amorphous In-Zn oxide (In:Zn = 1:1), Zn atom (bonded to 4 O; 2.59 Å from the defect) at interstitial H (charge -1; as H on metal; nearest metals In at 1.8 Å, Zn at 2.3 Å, Zn at 2.6 Å, Zn at 2.7 Å and In at 3.2 Å) by r2SCAN meta-GGA (remark: such values missed their lab check; a learned potential made the glass; usually not the lowest form at this charge) → ⁶⁷Zn NQCC (C_Q) -20.1 MHz, asymmetry ηQ of the quadrupole coupling tensor 0.76
AlN in P63mc, wurtzite structure, in shear on (11-22) along [-1-123], other stresses relaxed by r2SCAN meta-GGA → strain energy at 21% shear strain 179.8 meV/atom, strain energy at 24.5% shear strain 232.3 meV/atom, strain energy at 26.2% shear strain 258.7 meV/atom, strain energy at 28% shear strain 284.5 meV/atom
amorphous SiO2 with 4.1 OH per nm², reaction [C2H3O2]* + HfCp2Me2 → Me* + [C2H3O2]Hf(C5H5)2Me (HfCp2Me2 = bis(cyclopentadienyl)dimethylhafnium) at a full inhibitor layer of acetic acid (bound by AcOH + OH* → C2H3O2* + H2O; 3.4 per nm²), 1.45 nm² cell by ωB97M-V//r²SCAN+rVV10 (remark: not checked against measurements; a higher saddle may lie on the way; an unconfirmed saddle; one patch of a glass that a learned potential made; the slab has a lower form) → transition-state energy referenced to the reactants at infinite separation 0.29 eV, activation energy from the adsorbed state 1.18 eV
bcc Mo Σ3 (111)[1-10] symmetric tilt GB with Cu at the boundary, substituting for Mo, 5.82 solute atoms per nm² by LAK + Landauer transport (remark: the same calculation in r2SCAN missed its lab check on pure metals' clean boundaries; may not be converged) → RA_doped − RA_clean -0.159 fΩ m², AR 0.648 fΩ m², mean electron reflection probability 43.0 %, area-normalised Landauer conductance, G/A 0.6627 ×10¹⁵ S/m²
amorphous In-Zn mixed oxide with a molar In-to-Zn ratio of 1:2, H atom (neighbours Zn at 1.79 Å (which has 4 O), Zn at 1.97 Å (4 O), In at 2.18 Å (5 O); nearest O at 2.37 and 2.52 Å) at interstitial H (charge 0; as H on metal; nearest metals Zn at 1.8 Å, Zn at 2.0 Å, In at 2.2 Å, Zn at 3.1 Å and Zn at 3.1 Å) by r2SCAN meta-GGA (remark: a learned potential made the glass; the structure isn't a minimum in HSE06; this form is never the stable one in HSE06) → s-channel spin population in the atom's projector augmented-wave sphere 0.156 electrons
Au3Cd in Pm-3m, averaged over orientations, single crystal with fully diffuse surfaces by RPBE + a Boltzmann size-effect model (remark: not checked against measurements; its bulk resistivity comes from a calculation that missed its lab check) → thin-film resistivity at 295 K and 5 nm thickness 15.6 μΩ cm, thin-film resistivity at 295 K and 10 nm thickness 11.6 μΩ cm, thin-film resistivity at 295 K and 20 nm thickness 9.35 μΩ cm, thin-film resistivity at 295 K and 50 nm thickness 8.02 μΩ cm
a-In–Ga–Zn–O with cation ratio In:Ga:Zn = 5:1:3, In atom (bonded to 5 O and 1 H; to 5 O without the defect; 2.08 Å from the defect) at an O vacancy holding two H (charge 0; as two H on metals; the missing O was bonded to 3 In and 1 Zn; nearest metals In at 1.9 Å, In at 2.5 Å, In at 2.5 Å, Zn at 2.6 Å and In at 3.6 Å) by LAK on r²SCAN geometries (remark: such values missed their lab check, which had only other elements; a learned potential made the glass) → ¹¹⁵In quadrupolar coupling constant C_Q -270 MHz
3C-SiC in F-43m, Nb on C's site, charge +3, Nb relaxed off the site, like an interstitial beside a vacancy, no free-carrier scattering, 1e20 defects/cm³ by r²SCAN + T-matrix and Boltzmann transport (remark: this method missed its lab check on dopants that give free carriers) → average inverse relaxation time for phonon-defect scattering at 2 THz (mass term only) 0.66 ns⁻¹, average inverse relaxation time for phonon-defect scattering at 3 THz (mass term only) 4.8 ns⁻¹, average inverse relaxation time for phonon-defect scattering at 4 THz (mass term only) 28 ns⁻¹, average inverse relaxation time for phonon-defect scattering at 6 THz (mass term only) 350 ns⁻¹, average inverse relaxation time for phonon-defect scattering at 8 THz (mass term only) 98 ns⁻¹, average inverse relaxation time for phonon-defect scattering at 12 THz (mass term only) 68 ns⁻¹
rutile-phase TiO2 containing 2 Al in place of Ti and 1 vacant O site per 8 formula units, lowest arrangement found, (100) film at 0% biaxial strain, space group Cm, the ideal rutile cell's axes, single domain at 0 K and fixed strain by DFT-LDA (remark: the same calculation in r2SCAN+rVV10 missed its lab check; undoped rutile TiO2 comes out much too soft) → secant permittivity along the film normal between ±1 MV/cm 31.4, through-thickness polarization induced by a 1 MV/cm field (polarity with the weaker response) 2.59 μC/cm2, out-of-plane Wst at 1 MV/cm (stiffer field polarity) 1.28 J/cm³
nitrogen-on-oxygen substitutional defect in amorphous indium-gallium-zinc oxide (In:Ga:Zn molar ratio of 5:1:6), at an O site originally bonded to In at 2.14 Å, In at 2.20 Å, In at 2.21 Å by r2SCAN meta-GGA (remark: a learned potential made the glass; not checked against measurements, and a related check on crystals missed; a single hole may be bound too weakly; one site in one model) → effective U of the defect -0.33 eV
low-density amorphous InGaZnO4 (5.24 g/cm³), In atom (bonded to 5 O; 2.99 Å from the defect) at interstitial H (charge -1; as H on metal; nearest metals Zn at 1.7 Å, Zn at 1.8 Å, Zn at 2.9 Å, In at 3.0 Å and Ga at 3.6 Å) by r2SCAN meta-GGA (remark: such values missed their lab check, which had only other elements; a learned potential made the glass; usually not the lowest form at this charge; includes a lasting rearrangement of the glass) → ¹¹⁵In quadrupolar coupling constant C_Q -396 MHz, asymmetry ηQ of the quadrupole coupling tensor 0.47
C at the asymmetric 35.4° grain boundary (1 -4 1)/(-11 -4 5) (Σ27) in fcc Cu, lowest arrangement found, 2.46 solute atoms per nm² by r2SCAN meta-GGA (remark: the solute changed the boundary's structure) → minimum C-Cu distance 1.96 Å, ⟨q_Bader⟩ of solute C -0.68 e, average volume of the Voronoi polyhedra around the C solute atoms 7.5 Å3
gas-phase abstraction from ZnCl2 by SiH3 to form ZnCl and SiH3Cl by ωB97X-D3(BJ) → entropy of activation at 298 K with respect to the free reactants (doublet channel, 1 bar standard state) -122.3 J/(mol K), ZPE correction to the doublet barrier height measured from the isolated reactants 7.7 kJ mol⁻¹
free pair of neutral carbon and chromium atoms, lowest electronic state found, spin-unrestricted by scalar-relativistic r²SCAN → net unpaired electron count at an internuclear distance of 0.35 Å 0.00, net unpaired electron count at an internuclear distance of 0.4 Å 0.00, net unpaired electron count at an internuclear distance of 0.45 Å 0.00, net unpaired electron count at an internuclear distance of 0.5 Å 2, net unpaired electron count at an internuclear distance of 0.6 Å 2, net unpaired electron count at an internuclear distance of 0.7 Å 4
clean (-111) facet of monoclinic ZrO2, reaction HfCl4 → HfCl3* + Cl* (dissociative adsorption), 1.33 nm² cell by transition-state theory on HSE06-D3(BJ)//r²SCAN+rVV10 (remark: r2SCAN+rVV10 missed its lab check on barriers; a lower path may exist) → log10 k (s⁻¹) for barrier crossing from the adsorbed state, 100 °C 1.6, log10 k (s⁻¹) for barrier crossing from the adsorbed state, 200 °C 3.9, log10 k (s⁻¹) for barrier crossing from the adsorbed state, 300 °C 5.4, log10 k (s⁻¹) for barrier crossing from the adsorbed state, 400 °C 6.4
Cl/Si(001)-(2×1) with rebonded SB-type steps, reaction Ge2H6(g) + Cl* → GeH3* + GeH3Cl(g) (exchange with a surface group; the two bonds swap partners) at a surface Si atom that is rebonded to a step, 4.73 nm² cell by r²SCAN+rVV10 (remark: not checked against measurements) → activation barrier relative to the adsorbed state 2.28 eV, apparent barrier referenced to separated reactants 1.95 eV, overall barrier height, largest energy difference between any state and a later, higher one, counting desorption 2.28 eV
Ta(OMe)5 adsorbed on hydroxylated α-Al2O3(0001), with 15.3 bridging OH per nm², coverage 0.73 per nm², intact by r²SCAN+rVV10 (remark: not checked against measurements; counts from the monomer, though the vapour can be largely dimers) → energy of adsorption, negative when adsorption is favorable -1.83 eV
gaseous Zn(C2H5)I by ωB97X-D3(BJ) → magnitude of the dipole moment 2.20 D
AlCl3 adsorbed on a β-Si3N4(0001) surface terminated with 6.0 NH2 nm⁻² and 6.0 NH nm⁻², coverage 0.67 per nm², intact by HSE06-D3//r²SCAN+rVV10 (remark: not checked against measurements; counts from the monomer, though the vapour can be largely dimers) → energy of adsorption, negative when adsorption is favorable -2.56 eV
gaseous Pt(MeCp)Me, name: methyl(methylcyclopentadienyl)platinum by ωB97M-V//ωB97X-D3(BJ) (remark: a ground state's spin is unsure) → Pt 5d contribution to the orbital from which the electron is removed in vertical ionisation 45 %, C 2p contribution to the orbital from which the electron is removed in vertical ionisation 43 %, Pt 6s contribution to the orbital from which the electron is removed in vertical ionisation 10 %, rms radius of the hole orbital for vertical ionization 1.9 Å
gaseous CHF2CF by ωB97M-V//ωB97X-D3(BJ) (remark: not checked against measurements) → adiabatic electron affinity (EA_a) 1.45 eV
protonolysis reaction BBr3(g) + HCOOH(g) → BBr2OCHO(g) + HBr(g) by transition-state theory with Eckart tunneling on CCSD(T)//ωB97X-D3(BJ) (remark: the same calculation in ωB97M-V missed its lab check on rates; overstated, as the saddle lies below the reactants; its basis overbinds saddles with such heavy atoms, so the barrier is probably too low) → log₁₀ of the rate coefficient in cm³ molecule⁻¹ s⁻¹ at 100 °C in the high-pressure limit -13.8, log₁₀ of the rate coefficient in cm³ molecule⁻¹ s⁻¹ at 200 °C in the high-pressure limit -14.0, log₁₀ of the rate coefficient in cm³ molecule⁻¹ s⁻¹ at 300 °C in the high-pressure limit -14.0, log₁₀ of the rate coefficient in cm³ molecule⁻¹ s⁻¹ at 400 °C in the high-pressure limit -14.0
a-HfO2 with an OH site density of 6.7 sites/nm², reaction O-H* + Hf(MeCp)2Me2 → O-Hf(MeCp)2Me* + CH4 (Hf(MeCp)2Me2 = dimethylbis(methylcyclopentadienyl)hafnium) at a full inhibitor layer of aniline (bound by aniline + OH* → C6H6N* + H2O; 4.2 per nm²), 1.19 nm² cell by ωB97M-V//r²SCAN+rVV10 (remark: not checked against measurements; from a constrained structure, not a true saddle; one patch of a glass that a learned potential made) → transition-state energy referenced to the reactants at infinite separation 4.24 eV, inhibitor-induced shift in transition-state energy (inhibited minus uninhibited surface, each at its best site) 4.67 eV
isolated nitrogen atom adsorbed on the graphene basal plane by DFT (PBEsol) (remark: the same calculation in r2SCAN+rVV10 missed its lab check on barriers) → minimum activation energy for surface diffusion by hopping 1.050 eV